We ran r2SCAN on Mg6GaSi (space group Amm2) and found that its nearest neighbours (Mg–Ga) is 2.80 Å and its nearest neighbours (Mg–Si) is 2.80 Å. When CrIr (space group Pnma) is calculated with r2SCAN, the mean Bader basin volume (Cr) is 9.6 Å³ and the mean Bader basin volume (Ir) is 17.6 Å³. We ran r2SCAN on SrCa$_2$Ga$_2$ (space group P4/mbm) and found that its field gradient Vzz (Sr) is 5.51 ×10²¹ V/m², its field gradient's asymmetry (Sr) is 0.00, its quadrupole coupling size (Sr) is 40.6 MHz, its highest NQR line (Sr) is 6.77 MHz, its field gradient Vzz (Ca) is 2.26 ×10²¹ V/m² and its field gradient's asymmetry (Ca) is 0.31. When LiY$_2$Os (space group Fm-3m) is calculated with r2SCAN, the theoretical band gap is 0.00 eV. We ran r2SCAN on CaAu$_2$Sn$_3$ (space group C2/m) and found that its permittivity at 633 nm (ε1) is -5.9 and its permittivity at 633 nm (ε2) is 25. When MgHfP2 (space group R-3m, no. 166) is calculated with r2SCAN, the resistivity times mean free path along worst axis is 61.2 ×10⁻¹⁶ Ω m². We ran r2SCAN on HfPdPtIn (space group F-43m) and found that its absorption of a small sphere in water (400 to 700 nm) is 20 μm²/μm³ and its absorption of a small sphere in water (700 to 1350 nm) is 5.7 μm²/μm³. We ran r2SCAN on BaEuCd$_4$ (space group P6/mmm) and found that its formation energy is -0.39 eV/atom. When CuCdGaS$_3$ (space group Cm) is calculated with HSE06, the theoretical band gap is 1.42 eV. When SrIr6In12 (space group R-3m) is calculated with r2SCAN, the absorption of a small sphere in water (400 to 700 nm) is 18 μm²/μm³ and the absorption of a small sphere in water (700 to 1350 nm) is 6.7 μm²/μm³. We ran r2SCAN on Ag3Au7Al2 (space group P-1) and found that its field gradient Vzz (Al) is -2.29 ×10²¹ V/m², its field gradient's asymmetry (Al) is 0.22, its quadrupole coupling size (Al) is 8.12 MHz and its highest NQR line (Al) is 2.41 MHz. When K2Mg3F8 (space group C2/m) is calculated with r2SCAN, the hole mass (along b) is 7.1 m_e and the hole mass (along a) is 35 m_e. We ran r2SCAN on Ba2Au3InGa4 (space group P-4m2) and found that its reflectance (450 nm) is 50 %, its reflectance (550 nm) is 61 %, its reflectance (633 nm) is 61 % and its reflectance (650 nm) is 60 %. We ran r2SCAN on La$_5$Mg$_3$ (space group P4/mmm) and found that its nearest neighbours (La–Mg) is 3.43 Å. When CoCrV$_4$O$_{12}$ (space group P1) is calculated with r2SCAN+U, the nearest neighbours (V–O) is 1.64 Å, the nearest neighbours (Cr–O) is 1.96 Å and the nearest neighbours (Co–O) is 1.98 Å. We ran r2SCAN+rVV10 on CsLiTiSe$_3$ (space group Cmcm) and found that its formation energy is -1.43 eV/atom. When ScTiCo$_2$Sb$_2$ (space group Pmn2$_1$) is calculated with r2SCAN, the field gradient Vzz (Sc) is 0.26 ×10²¹ V/m², the field gradient's asymmetry (Sc) is 0.93, the quadrupole coupling size (Sc) is 1.36 MHz, the highest NQR line (Sc) is 0.265 MHz, the field gradient Vzz (Ti) is -0.32 ×10²¹ V/m² and the field gradient's asymmetry (Ti) is 0.58. When Pt$_4$B (space group I4$_1$/amd) is calculated with r2SCAN, the volume is 14.2 Å³/atom. We ran r2SCAN+rVV10 shifted to the HSE06 gap on C$_{20}$H$_{14}$BN (space group P2$_1$) and found that its onset of direct absorption at 1 per μm is 2.93 eV, its theoretical onset above band gap is 0.08 eV, its onset of direct absorption at 10 per μm is 3.07 eV, its direct absorption at 589 nm is 0.00 per μm and its efficiency of an ideal solar cell 0.5 μm thick by direct absorption is 5.0 %. When CdZnO$_2$ (space group P3m1) is calculated with r2SCAN, the hole mass (in the ab plane) is 2.0 m_e and the hole mass (along c) is 2.6 m_e. We ran r2SCAN+U shifted to the HSE06 gap on Ag3UCl8 (space group C222, no. 21) and found that its theoretical onset above band gap is 0.06 eV, its onset of direct absorption at 10 per μm is 3.66 eV, its direct absorption at 589 nm is 0.00 per μm and its efficiency of an ideal solar cell 0.5 μm thick by direct absorption is 12.8 %. When Mg$_2$Cu$_7$Al$_{12}$ (space group P-6) is calculated with r2SCAN, the wavelength (dip in reflectance) is 550 nm and the reflectance (dip in reflectance) is 70 %. When NaMnInCl$_6$ (space group P4$_2$nm) is calculated with r2SCAN+U+rVV10 shifted to the HSE06 gap, the onset of direct absorption at 1 per μm is 4.25 eV, the theoretical onset above band gap is 0.26 eV, the onset of direct absorption at 10 per μm is 4.60 eV, the direct absorption at 589 nm is 0.00 per μm and the efficiency of an ideal solar cell 0.5 μm thick by direct absorption is 0.0 %. We ran r2SCAN on KAuP2 (space group C2/c) and found that its electron effective mass is 0.30 m_e.